At the r²SCAN+rVV10 level, Ca₂MnN₂ (C2/m) shows a calculated energy band gap of 0.37 eV. According to DFT (LDA), cubic indium nitride ((001)-plane biaxial strain: -0.8%) has a calculated energy band gap of 0.00 eV. Measurements on unstrained InN (zincblende, F-43m) find a band gap of 0.61 eV (direct). According to DFT-HSE06, GaAs (gallium arsenide) (P4₂/mnm) has a calculated energy band gap of 1.38 eV. Measurements on GaAs (cubic, F-43m) find a band gap of 1.42 eV (direct). According to DFT-HSE06, MgCd₂F₆ (P3̄1m) (fixed MgZn₂F₆ cell) has a calculated energy band gap of 6.26 eV.